Computed values

We ran HSE06 on the (101) surface of tetragonal CuHf4Zn (P4/mcc) (7.9 Å slab) and found that its work function is 3.8 eV.
When a (001) film of PtCu2 (about 11 Å thick, with Ag for the outermost Cu) is calculated with vdW-DF-cx, the work function is 5.2 eV.
When the (110) surface of tetragonal Pt4V (I4/m) (8.7 Å slab) is calculated with PBEsol, the work function is 5.1 eV.
When a two-dimensional (2D) nanosheet of monoclinic PdSe3Sn (P21/m) (N = 2 layers) is calculated with r2SCAN+D3(BJ), the work function is 5.2 eV.
We ran rev-vdW-DF2 on the (10-10) surface of trigonal Au3CuIn2Sn6 (P-3m1) (7.6 Å slab) and found that its work function is 4.3 eV.
We ran r²SCAN on the (110) surface of tetragonal Mg3Sr4 (I4/mmm) (8.6 Å slab) and found that its work function is 2.7 eV.
We ran HSEsol on the (11-20) surface of rhombohedral Al3Cu3Ni (R3m) (4.0 Å slab) and found that its work function is 4.5 eV.
We ran v2-sregTM on a (010) film of CaAgGe2 (about 8 Å thick (on the ordered crystal's own axes)) and found that its work function is 4.1 eV.